DFT results

| formula | space group | case | method | remark | result |
|---|---|---|---|---|---|
| Na2SnF6 | P-31m | - | HSE12s | - | theoretical E_gap 8.3 eV |
| CrTeBr | R3m | - | LDA | - | magnetization M 1.0 μB per atom |
| CsLuZnF6 | P312 | - | optB88-vdW | without LO-TO splitting | highest optical phonon frequency at Γ 471 cm^-1 |
| Cs2Fe3SnF12 | R-3m | - | PBE+U | - | largest local spin magnetic moment μ_spin 3.790 μ_B |
| SrSO | Imm2 | - | HSE06 | - | cell volume per atom 21 Å^3/atom |
| Mg2RhCuO6 | R3 | - | r2SCAN | - | mass per unit volume 5.207 g/cc; mean nearest-neighbour distance 1.950 Å; length of lattice vector a 5.057 Å; c lattice constant 13.44 Å; average nearest-neighbor distance at the 6-coordinate Rh site 1.969 Å |
| Ag2ZnGeS2Se2 | Fmm2 | - | HISS+SOC | - | theoretical minimum direct energy gap 1.466 eV |
| CsCl-type YSb | Pm-3m | - | HSE06 | - | theoretical E_gap 0.0 eV |
| MgInSnSb | P4mm | +0.75% [001] uniaxial strain | HSE06 | - | theoretical E_gap 0.0 eV |
| β-NaFeO2-type ZnGeN2 | - | - | WC | - | directionally averaged hole effective mass (harmonic mean) 0.489 m_0 |
| ZrMn3Pd12 | P4/mmm | - | PBEsol | - | D(E) averaged from about 0.4 eV below to about 0.4 eV above E_F 0.823 states/eV per atom; electron spin polarization in an energy window around E_F 11.89 %; largest local spin magnetic moment μ_spin 3.858 μ_B |
| TiRhCoGe | R3m | under biaxial strain of +1.6% in the (0001) plane, other dimensions fixed | HSE06 | - | theoretical E_gap 0.9 eV |